Q: What does GFN1-xTB (tight binding) give for the point defect V_C[0] in carbon [Fd-3m, no. 227] (54-atom cell, chemical potentials of the pure elements)?
A: The formation energy E_f is 7.33 eV.
In experiments on C (graphite, P63/mmc), the vacancy formation energy is 7 eV.

Task: estimate the LDA result for the point defect V_Zr[0] (next to 3 C) in Al2 C1 N1 Zr4 [P-3m1, no. 164] (32-atom cell, chemical potentials of the pure elements) (remark: doubtful: it includes the strain energy of another functional's geometry).
Answer: formation energy E_f 6.05 eV

Task: estimate the PET-OMat-S (machine-learned potential) result for the point defect V_Ru[0] (site 2 of 2) in ordered W0.5Mo0.5Ru3 [P-6m2, no. 187] (24-atom cell, chemical potentials of the pure elements).
Answer: formation energy E_f 2.55 eV

Q: What does MACE-MPA-0 (machine-learned potential) give for the point defect V_N[0] (site 3 of 4) in ordered In0.25Ga0.75N [Pm, no. 6] (32-atom cell, chemical potentials of the pure elements)?
A: The formation energy E_f is 2.66 eV.

Q: What does r2SCAN+rVV10 give for the point defect V_Se[0] (next to 3 W) in ordered W0.5Mo0.5SeTe [P3m1, no. 156] (24-atom cell, chemical potentials of the pure elements) (remark: doubtful: it includes the strain energy of another functional's geometry)?
A: The formation energy E_f is 3.63 eV.

Task: estimate the LDA result for a neutral In vacancy (site 2 of 2) in InGaAlN3 [P3m1] (36-atom cell, from the pure elements) (remark: doubtful: it includes the strain energy of another functional's geometry).
Answer: formation energy E_f 6.13 eV

Task: estimate the LDA result for the point defect C_i[0] in B1 C1 Mo2 [R-3m, no. 166] (28-atom cell, chemical potentials of the pure elements).
Answer: formation energy E_f 1.82 eV

Task: estimate the rSCAN result for the point defect Sb_Ru[0] in marcasite-type ruthenium diantimonide ((001) biaxial strain ε = -2.4%, 24-atom cell, Sb-rich limit) (remark: doubtful: it includes the strain energy of another functional's geometry).
Answer: formation energy E_f 2.82 eV

Q: What does r2SCAN+SOC give for the point defect V_C[0] (next to 3 Ti and 3 Zr) in C3 Ti2 Zr1 [P-3m1, no. 164] (24-atom cell, chemical potentials of the pure elements) (remark: doubtful: it includes the strain energy of another functional's geometry)?
A: The formation energy E_f is 1.30 eV.

Task: estimate the PET-OMat-S (machine-learned potential) result for a neutral As-on-Fe antisite in SrFe2As2 [I4/mmm] (25-atom cell, from the pure elements).
Answer: formation energy E_f 1.95 eV

Task: estimate the r2SCAN+SOC result for the point defect V_Nb[0] in C1 N1 Nb2 [R-3m, no. 166] (28-atom cell, chemical potentials of the pure elements) (remark: doubtful: it includes the strain energy of another functional's geometry).
Answer: formation energy E_f 2.07 eV

Q: What does PBEsol+D3(BJ) give for a neutral Cd vacancy in CdInAlO4 [Cm] (under -1.6% of biaxial strain in the (11-20) plane (on the ordered crystal's own axes), 28-atom cell, from the pure elements) (remark: doubtful: it includes the strain energy of another functional's geometry)?
A: The formation energy E_f is 5.43 eV.

Task: estimate the PBEsol result for the point defect Hg_Zn[0] (site 1 of 6) in ordered Hg0.25Zn0.75S [P3m1, no. 156] (48-atom cell, chemical potentials of the pure elements).
Answer: formation energy E_f 1.31 eV

Q: What does TPSS give for the point defect V_N[0] (next to 2 Ge and 1 Sn) in ordered Sn1.5Ge1.5N4 [P-6, no. 174] (28-atom cell, chemical potentials of the pure elements)?
A: The formation energy E_f is 1.37 eV.

Q: What does PBEsol give for the point defect V_In[0] (next to 4 P) in As1 In3 P2 [I-4m2, no. 119] (30-atom cell, chemical potentials of the pure elements)?
A: The formation energy E_f is 4.14 eV.

Q: What does PET-OMat-S (machine-learned potential) give for the point defect Al_As[0] in aluminum arsenide (54-atom supercell, Al-rich conditions)?
A: The formation energy E_f is 2.54 eV.

Q: What does MACE-MPA-0+D3(BJ) (machine-learned potential) give for the point defect V_Al[0] (site 1 of 4) in ordered AlSe0.5S0.5 [R3m, no. 160] (32-atom cell, chemical potentials of the pure elements)?
A: The formation energy E_f is 1.98 eV.

Q: What does PET-MAD-S 1.6 (machine-learned potential) give for a neutral Pb-on-Sn antisite in PbSnSe2Te [R3m] (35-atom cell, from the pure elements) (remark: doubtful: it includes the strain energy of another functional's geometry)?
A: The formation energy E_f is -0.07 eV.

Task: estimate the PBE+D3(BJ) result for a neutral Mo-on-W antisite in WMo3S7Se [P3m1] (48-atom cell, from the pure elements).
Answer: formation energy E_f -0.19 eV

Task: estimate the LDA result for the point defect V_Y[0] in Cu4 Li1 Y1 [F-43m, no. 216] (24-atom cell, chemical potentials of the pure elements) (remark: doubtful: it includes the strain energy of another functional's geometry).
Answer: formation energy E_f 3.64 eV

Task: estimate the revPBE result for the point defect V_Ga[0] in Ca1 Ga2 Sb2 [R-3m, no. 166] (35-atom cell, chemical potentials of the pure elements).
Answer: formation energy E_f 1.51 eV

Task: estimate the PBEsol result for the point defect Pt_Se[0] in Pt1 Se1 Te1 [P3m1, no. 156] (27-atom cell, chemical potentials of the pure elements).
Answer: formation energy E_f 0.78 eV

Task: estimate the SevenNet-0+D3(BJ) (machine-learned potential) result for the point defect H_i[0] in selenium [P3121, no. 152] (27-atom cell, chemical potentials of the pure elements).
Answer: formation energy E_f 0.35 eV

Task: estimate the PBE result for a neutral Ga-on-Sb antisite in zinc-blende GaSb [F-43m] (32-atom cell, Sb-rich) (remark: doubtful).
Answer: formation energy E_f 1.05 eV

Q: What does revPBE give for a neutral Mg-on-Ga antisite in spinel MgGa2O4 [Fd-3m] (28-atom cell, from the pure elements) (remark: doubtful: it includes the strain energy of another functional's geometry)?
A: The formation energy E_f is 0.55 eV.

Task: estimate the r2SCAN+rVV10 result for the point defect As_In[0] (next to 6 Sb) in As1 In3 Sb2 [P-3m1, no. 164] (24-atom cell, chemical potentials of the pure elements) (remark: doubtful: it includes the strain energy of another functional's geometry).
Answer: formation energy E_f 0.30 eV

Q: What does PBE+D3(BJ) give for the point defect V_S[0] in wurtzite cadmium sulphide [P63mc, no. 186] (36-atom supercell, Cd-rich conditions) (remark: doubtful: it includes the strain energy of another functional's geometry)?
A: The formation energy E_f is 1.76 eV.

Task: estimate the LDA result for the point defect V_Sb[0] in ordered AlP0.25As0.5Sb0.25 [Pmm2, no. 25] (32-atom cell, chemical potentials of the pure elements) (remark: doubtful: it includes the strain energy of another functional's geometry).
Answer: formation energy E_f 3.33 eV

Task: estimate the optB88-vdW result for the point defect V_Ba[0] in Ba2 Nb1 O6 Ti1 [P4/mmm, no. 123] (30-atom cell, chemical potentials of the pure elements) (remark: doubtful: it includes the strain energy of another functional's geometry).
Answer: formation energy E_f 4.78 eV

Q: What does PBE give for a neutral Si vacancy in TaSi2 [P3112] (27-atom cell, Si-rich)?
A: The formation energy E_f is 2.13 eV.

Task: estimate the PET-OMAD-S+D3(BJ) (machine-learned potential) result for the point defect V_Te[0] (site 1 of 4) in Sb2 Se1 Te2 [P1, no. 1] (30-atom cell, chemical potentials of the pure elements).
Answer: formation energy E_f 1.56 eV

Task: estimate the LDA result for a neutral Al vacancy in D019 YAl3 [P63/mmc] (24-atom cell, Al-rich) (remark: doubtful: it includes the strain energy of another functional's geometry).
Answer: formation energy E_f 1.82 eV